Within r2SCAN+U, the (0 0 1) face of bismuth nickel manganese oxide Bi$_{2}$NiMnO$_{6}$ (P2$_{1}$/c) (BiO-terminated, with O beneath, from the bulk band edges) is found to have an ionization potential (IP) of 5.05 eV.

Within r2SCAN+U, the (0 1 1) face of α-MnSO$_{4}$ (terminated by 2 O, with 2 O and S beneath, from the bulk band edges) is found to have an ionization potential (IP) of 7.45 eV.

Within r2SCAN meta-GGA, the (011) surface of BiCuO3 (Pnma) (ending in half a plane of O over half a plane of Cu, half a plane of O and Bi, from the bulk band edges) is found to have a CBM depth below vacuum of 5.64 eV.

Within HSE06 hybrid DFT, the (C$_{N}$ + Si$_{N}$) complex in beta-Si$_{3}$N$_{4}$ (P6$_{3}$/m) (remark: the host may rearrange around C_N–Si_N(+2)) is found to have a metastable E(3+/2+) - E$_{VBM}$ of 0.03 eV, a metastable E$_{CBM}$ - E(3+/2+) of 5.74 eV, a metastable E(2+/1+) - E$_{VBM}$ of 0.89 eV and a metastable E$_{CBM}$ - E(2+/1+) of 4.88 eV.

Within r2SCAN meta-GGA, the (1 1 0) face of GdCu$_{4}$In intermetallic (F$\bar{4}$3m) (terminated by 2 Cu, with GdCu$_{2}$In beneath) is found to have a work function φ of 4.30 eV.

Within r2SCAN meta-GGA, tetragonal AgNSc3(110) (I4/mcm) (terminated by Sc over Sc2N2) is found to have a work function φ of 3.08 eV.

The (01$\bar{1}$2) face of barium manganese scandium oxide Ba$_{4}$Mn$_{3}$ScO$_{12}$ (R$\bar{3}$m) (BaO-terminated, with Ba beneath) was studied in r2SCAN meta-GGA, where its surface energy γ equals 1.03 J/m^2.

Within r2SCAN+U+rVV10, the silver manganese bromide Ag$_{3}$MnBr$_{8}$ (C2/m) is found to have a nearest-neighbour Ag–Br distance of 2.58 angstrom and a nearest-neighbour Mn–Br distance of 2.64 angstrom.

Within r2SCAN+rVV10 with HSE06 band edges, the Mg$_{Y}$ defect in yttrium gallium sulfide YGaS$_{3}$ (Ama2) is found to have an E(0/1−) - E$_{VBM}$ of 0.70 eV and an E$_{CBM}$ - E(0/1−) of 2.14 eV.

Within r2SCAN with HSE06 band edges, interstitial H in Pb5Ti5O14 (P1) (remark: further charges may be stable) is found to have a zero-phonon line for hole capture in charge state 0 of 1.22 eV.

Within r2SCAN meta-GGA, the (2 0 $\bar{1}$) face of V$_{7}$Al$_{45}$ intermetallic (C2/m) (terminated by 4 Al, with V beneath) is found to have a work function φ of 4.33 eV.

NiSCl (Pmmn) was studied in r2SCAN+rVV10, where its layer exfoliation energy equals 18.5 meV Å⁻², its E$_{exf}$ per atom equals 48 meV atom⁻¹, its N(E$_{F}$) of the monolayer equals 0.39 per eV per atom, its Φ$_{monolayer}$ equals 6.06 eV and its overall nucleus-to-nucleus thickness of the 2D sheet equals 4.92 angstrom.